We ran LAK on r2SCAN geometries on 3C-SiC (F-43m) containing 1.8×10²¹ cm⁻³ of substitutional Sn_C (3.7% of the C sublattice) (neutral dopants on a regular lattice, r2SCAN cell of the dopant-free crystal, SOC off) (remark: not checked against measurements; the valence band edge is ill-defined) and found that its computed mean energy of the second-lowest impurity band in the gap (above the valence band edge) is 1.16 eV, its computed bottom of the second-lowest impurity band in the gap (above the valence band edge) is 0.79 eV, its computed top of the second-lowest impurity band in the gap (above the valence band edge) is 1.54 eV, its filling of the second-lowest impurity band in the gap is 100 %, its share on Sn of the second-lowest impurity band in the gap is 34 % and its share on Sn's neighbors of the second-lowest impurity band in the gap is 21 %.
When selenium-doped SnO$_{2}$ (space group P42/mnm) with 2.08% of the oxygen substituted (1.1×10²¹ dopant atoms/cm³) (periodic array of neutral dopants, at the undoped r2SCAN lattice, site symmetry m, no spin-orbit coupling) is calculated with HSE06 on r2SCAN geometries (remark: not checked against measurements; another form is close in energy, and other methods may prefer it), the computed mean energy of the second-lowest impurity band in the gap (above the valence band edge) is 0.97 eV, the computed bottom of the second-lowest impurity band in the gap (above the valence band edge) is 0.94 eV, the computed top of the second-lowest impurity band in the gap (above the valence band edge) is 0.99 eV, the filling of the second-lowest impurity band in the gap is 100 %, the share on Se of the second-lowest impurity band in the gap is 49 % and the share on Se's neighbors of the second-lowest impurity band in the gap is 6 %.
When heavily As-doped 4H-SiC (P6_3mc) with 6.25% substitution on the C sublattice (3.0×10²¹ cm⁻³) (ordered array of neutral impurities on hexagonal (h) sites, 4 nearest-neighbor Si, pure host's r2SCAN lattice, local symmetry 3m, spin-orbit coupling neglected) is calculated with LAK on r2SCAN geometries (remark: not checked against measurements; another form is close in energy, and other methods may prefer it; its carriers are neither clearly free nor bound; the valence band edge is ill-defined), the computed mean energy of the second-lowest impurity band in the gap (above the valence band edge) is 2.32 eV, the computed bottom of the second-lowest impurity band in the gap (above the valence band edge) is 1.23 eV, the computed top of the second-lowest impurity band in the gap (above the valence band edge) is 2.88 eV, the filling of the second-lowest impurity band in the gap is 50 %, the share on As of the second-lowest impurity band in the gap is 9 % and the share on As's neighbors of the second-lowest impurity band in the gap is 33 %.